DFT results

| crystal | space group | case | measured | functional | remark | CBM depth below vacuum [eV] |
|---|---|---|---|---|---|---|
| TiHfS₄ | P2₁ | (1 0 0) face, 11.6 Å thick layer | - | PBEsol | - | 5.56 |
| WMo2Se6 | Cm | sheet, 1 layer | - | r2SCAN+D3(BJ) | - | 3.88 |
| TlCl | Fm-3m | (001) surface, 15.8 Å film | - | HSE06 | - | 2.44 |
| VTiO₄ | C222₁ | (1 1 0) face, 9.2 Å thick layer | - | HSEsol | doubtful: the cells may differ in a second way, such as a distortion that only some of them made, so their differences needn't come from the stated change | 4.31 |
| ZrO₂ | - | (110) film, thickness ≈ 7 Å | - | HSE06 | - | 1.57 |
| Al₂B₄N₅P | R3 | sheet, N = 2 layers | - | HSE12s | doubtful | 4.10 |
| RuMg₂H₆ | Fm3̄m | (1 1 1) face, 7.6 Å thick layer | - | SCAN | - | 1.96 |
| CuCsSe | Cmcm | (1 0 0) face, 5.4 Å thick layer | - | HSE06 | - | 0.70 |
| Nb4GeSe8 | F-43m | (001) surface, 10.4 Å film | - | HSE06 | - | 4.44 |
| K2MgH4 | I4/mmm | (100) surface, 10.0 Å film | - | optB88-vdW | - | 0.51 |
| ZnO | Pnma | (1 0 0) face, 19.8 Å thick layer | ZnO (P63mc): electron affinity = 4.5 eV | LDA | - | 5.26 |
| ZrS₂I₂ | - | sheet | - | HISS | - | 4.31 |
| VCa₂O₄ | Pbam | (0 1 0) face, 4.6 Å thick layer | - | HSEsol | - | 1.08 |
| AlRbO₂ | I4̄2d | (1 1 0) face, 11.9 Å thick layer | - | HSE06 | - | 1.21 |
| ferberite (WFeO₄) | P2/c | (0 0 1) face, 4.9 Å thick layer | - | HSE06 | - | 3.74 |
| SnSSe | P63mc | sheet, 1 layer | - | LAK | doubtful | 5.20 |